First-principles data

rev-vdW-DF2 gives N2O adsorbed on Rh(111) precovered with 1.9 (Cp) per nm² (1.57 nm² cell) a nearest surface Rh distance from adsorbate N of 1.99 angstrom, a nearest surface Rh distance from adsorbate O of 2.07 angstrom, a d(N–N) in the adsorbate of 1.21 angstrom and a d_N–O of the adsorbed species of 1.35 angstrom.